Computed values

[HSE06] H2CuFe2As2O10 in P-1, neutral V_O (next to 1 As and 1 Fe), 34-atom cell (remark: not the ground state; doubtful): calculated maximum gap around the Fermi energy = 2.216 eV, calculated energy gap between occupied and unoccupied states = 2.216 eV, total magnetization of the cell = 18 μB, max. atomic spin moment m_s = 4.263 μB
[PBEsol] Mg4P6N12S in I-43m: calculated maximum gap around the Fermi energy = 4.819 eV, calculated energy gap between occupied and unoccupied states = 4.819 eV